Sc2CoIr3Si4 in P-4m2, no. 115 was studied in r²SCAN, where its optical absorption per unit volume of a small spherical particle in water between 400 and 700 nm equals 17 μm²/μm³ and its optical absorption per unit volume of a small spherical particle in water between 700 and 1350 nm equals 5.5 μm²/μm³.